DFT results

HSE06 gives an O vacancy near the interfaces of HfO2 over SiO2 on Si(001) (1.1 Å into the amorphous HfO2 from interface 2, the first interface of SiO2 with HfO2, at a site bonded to 3 Hf) (remark: one site in one model) a total spin magnetisation in charge state 0 of 0.00 Bohr magnetons and a d(Hf–Hf), shortest across the vacancy in the 0 charge state of 3.27 Å. HSE06 gives Pt-for-Mo substitution in a freestanding 2H-phase MoTe2 monolayer (remark: the spin is unsure; may be a broken-symmetry spin state; such sites, shapes and spins missed their lab check) a spin magnetic moment per supercell, charge state +2 of 0.0 Bohr magnetons, a spin magnetic moment per supercell, charge state +1 of 1 Bohr magnetons, a spin magnetic moment per supercell, charge state 0 of 0.0 Bohr magnetons and a spin magnetic moment per supercell, charge state -1 of 1 Bohr magnetons. HSE06 predicts that O vacancy with 2 added H atoms near the amorphous HfO2/amorphous In2O3 interface (0.6 Å into the amorphous In2O3 from interface 1) (remark: one site in one model; the passivant doesn't stay bonded at the defect) has a total spin magnetisation in charge state +2 of 0.00 Bohr magnetons. HSE06 gives an N vacancy near the interface of Si3N4 on Si(111) (2.9 Å into the amorphous Si3N4 from interface 2, at a site bonded to 3 Si) (remark: one site in one model) a total spin magnetisation in charge state 0 of 1 Bohr magnetons, a d(Si–Si), shortest across the vacancy in the 0 charge state of 2.32 Å and a largest Hirshfeld atomic magnetic moment, on Si, in charge state 0 of 0.43 Bohr magnetons. HSE06 gives an O vacancy near the interface of orthorhombic Hf0.5Zr0.5O2(100) on amorphous SiO2 (0.6 Å into the amorphous SiO2 from interface 1, at a site bonded to 1 Hf + 1 Si) (remark: one site in one model) a total spin magnetisation in charge state +2 of 0.00 Bohr magnetons and a shortest interatomic distance across the vacant site, Si-Hf, for charge state q = +2 of 4.36 Å. HSE06+D3(BJ) predicts that an Al2=O• dangling bond near the a-Al2O3/1L MoS2 interface (1.7 Å into the amorphous Al2O3 from interface 1) (remark: one site in one model) has a total spin magnetisation in charge state -1 of 0.00 Bohr magnetons, a d(O–Al), shortest bond of the O atom, q = -1 of 1.704 Å and an intrinsic atomic orbital charge, O atom, q = -1 of -0.97 e. HSE06 predicts that a Si dangling bond (backed by two O and one Si) with added H near the interface of SiO2 on Si(001) (model 2) (0.9 Å into the amorphous SiO2 from interface 1) (remark: one site in one model) has a total spin magnetisation in charge state 0 of 0.00 Bohr magnetons. HSE06 gives a regular C-C bond with added F near the interface of SiO2 on the polar faces of 4H-SiC (model 4) (1.1 Å into the 4H-SiC from interface 1, the Si face, (0001), of 4H-SiC against SiO2) (remark: one site in one model; the passivant doesn't stay bonded at the defect) a total spin magnetisation in charge state -1 of 0.00 Bohr magnetons, a d(F–Si), shortest bond of the F atom, q = -1 of 1.637 Å and an intrinsic atomic orbital charge, F atom, q = -1 of -0.57 e. HSE06 gives an O vacancy decorated with NH near the interface of amorphous SiO2 on amorphous InGaZnO4 (3.3 Å into the amorphous InGaZnO4 from interface 1) (remark: one site in one model) a total spin magnetisation in charge state +1 of 1 Bohr magnetons and a largest Hirshfeld atomic magnetic moment, on N, in charge state +1 of 0.68 Bohr magnetons. HSE06 gives an O vacancy near the interface of Hf0.5Zr0.5O2/SiO2 on Si(001) (3.7 Å into the amorphous Hf0.5Zr0.5O2 from interface 3, the second interface of SiO2 with Hf0.5Zr0.5O2, at a site bonded to 2 Hf + 1 Zr) (remark: one site in one model) a total spin magnetisation in charge state 0 of 0.00 Bohr magnetons and a d(Hf–Hf), shortest across the vacancy in the 0 charge state of 3.12 Å. HSE06 gives O vacancy with 2 added H atoms near the amorphous Al2O3/amorphous InGaZnO4 interface (2.4 Å into the amorphous InGaZnO4 from interface 1) (remark: one site in one model) a total spin magnetisation in charge state +2 of 0.00 Bohr magnetons. HSE06 predicts that defect complex of an oxygen vacancy and an added sulfur atom near the a-HfO2/a-InGaZn4O7 heterointerface (0.6 Å into the amorphous InGaZn4O7 from interface 1) (remark: one site in one model) has a total spin magnetisation in charge state +2 of 0.00 Bohr magnetons, a d(S–O), shortest bond of the S atom, q = +2 of 1.678 Å and an intrinsic atomic orbital charge, S atom, q = +2 of 0.10 e. HSE06 gives defect complex of an oxygen vacancy and an added sulfur atom near the a-HfO2/a-In3GaZn2O8 heterointerface (0.1 Å into the amorphous HfO2 from interface 1) (remark: one site in one model) a total spin magnetisation in charge state 0 of 0.00 Bohr magnetons, a d(S–Zn), shortest bond of the S atom, q = 0 of 2.218 Å and an intrinsic atomic orbital charge, S atom, q = 0 of -0.76 e. HSE06 predicts that W on B's site in free-standing monolayer h-BN (remark: such sites, shapes and spins missed their lab check) has a spin magnetic moment per supercell, charge state 0 of 3 Bohr magnetons, a minimum W–N distance for defect charge 0 of 1.93 Å, a Bader charge of the W atom in charge state 0 of 1.52 e, a spin magnetic moment per supercell, charge state -1 of 4 Bohr magnetons, a minimum W–N distance for defect charge -1 of 2.03 Å and a Bader charge of the W atom in charge state -1 of 0.98 e. HSE06 predicts that adsorbed Li atom (Li_ad) on free-standing monolayer 1T-SnS2 (remark: a carrier spreads over the cell; such sites, shapes and spins missed their lab check) has a spin magnetic moment per supercell, charge state 0 of 1 Bohr magnetons, a minimum Li–S distance for defect charge 0 of 2.44 Å, a vertical distance of Li above the outermost atomic plane, charge 0 of 1.33 Å and a Bader charge of the Li atom in charge state 0 of 0.91 e. HSE06 predicts that an O vacancy near the interface of amorphous Al2O3 on amorphous InGa3Zn2O8 (4.9 Å into the amorphous InGa3Zn2O8 from interface 1, at a site bonded to 1 Ga + 1 In + 1 Zn) (remark: one site in one model) has a total spin magnetisation in charge state +2 of 0.00 Bohr magnetons and a shortest interatomic distance across the vacant site, Zn-In, for charge state q = +2 of 3.44 Å. HSE06 gives interstitial H near the interface of HfO2 on Si(001) (2.2 Å into the amorphous HfO2 from interface 1, the upper (001) face of Si against HfO2, bonded to 1 O at charge +1, bonded to 1 Hf + 1 Si at charge -1) (remark: one site in one model; its depth differs with its charge) a total spin magnetisation in charge state -1 of 0.00 Bohr magnetons, a d(H–Si), shortest bond of the H atom, q = -1 of 1.73 Å and an intrinsic atomic orbital charge, H atom, q = -1 of -0.29 e. HSE06 gives V_O near the Al2O3/4H-SiC(0001) interface (1.8 Å into the amorphous Al2O3 from interface 2, the C face, (000-1), of 4H-SiC against Al2O3, at a site bonded to 3 Al) (remark: one site in one model) a total spin magnetisation in charge state -2 of 0.00 Bohr magnetons and a d(Al–Al), shortest across the vacancy in the -2 charge state of 2.49 Å. HSE06 gives defect complex of an oxygen vacancy and an added nitrogen atom near the a-Al2O3/a-InGaZn4O7 heterointerface (2.2 Å into the amorphous InGaZn4O7 from interface 1) (remark: one site in one model; the passivant doesn't stay bonded at the defect) a total spin magnetisation in charge state +4 of 1 Bohr magnetons, a d(N–O), shortest bond of the N atom, q = +4 of 1.128 Å, an intrinsic atomic orbital charge, N atom, q = +4 of 0.04 e and a largest Hirshfeld atomic magnetic moment, on N, in charge state +4 of 0.47 Bohr magnetons. HSE06 gives an O vacancy near the interface of SiO2 on Si-strained Si0.75Ge0.25(001) (2.1 Å into the amorphous SiO2 from interface 2, at a site bonded to 2 Si) (remark: one site in one model) a total spin magnetisation in charge state 0 of 0.00 Bohr magnetons and a d(Si–Si), shortest across the vacancy in the 0 charge state of 2.56 Å. HSE06 gives defect complex of an oxygen vacancy and an added nitrogen atom near the a-HfO2/a-InGa3Zn2O8 heterointerface (0.1 Å into the amorphous HfO2 from interface 2) (remark: one site in one model) a total spin magnetisation in charge state +3 of 2 Bohr magnetons, a d(N–O), shortest bond of the N atom, q = +3 of 1.237 Å, an intrinsic atomic orbital charge, N atom, q = +3 of -0.23 e and a largest Hirshfeld atomic magnetic moment, on N, in charge state +3 of 1.11 Bohr magnetons. HSE06 gives Nb on Mo's site beside O on S's site in free-standing monolayer 2H-MoS2 (remark: the spin is unsure; such sites, shapes and spins missed their lab check) a spin magnetic moment per supercell, charge state +1 of 2 Bohr magnetons. HSE06 predicts that a Si₂Ge≡Ge• centre near the SiO2/relaxed Si0.5Ge0.5(001) interface (1.4 Å into the Si0.5Ge0.5 from interface 1) (remark: one site in one model) has a total spin magnetisation in charge state +1 of 0.00 Bohr magnetons, a d(Ge–Si), shortest bond of the Ge atom, q = +1 of 2.356 Å and an intrinsic atomic orbital charge, Ge atom, q = +1 of 0.20 e. HSE06 predicts that an O vacancy near the interface of amorphous Al2O3 on amorphous In3GaZn2O8 (2.1 Å into the amorphous Al2O3 from interface 2, at a site bonded to 2 Al) (remark: one site in one model) has a total spin magnetisation in charge state +2 of 0.00 Bohr magnetons and a d(Al–Al), shortest across the vacancy in the +2 charge state of 5.11 Å.